formula	symmetry	method	remark	enthalpy of formation [eV per atom]
V4Cr3Ru	Pmmm	r2SCAN	-	-0.12
YRhPO	P4/nmm	r²SCAN+rVV10	doubtful: it includes the strain energy of another functional's geometry	-2.30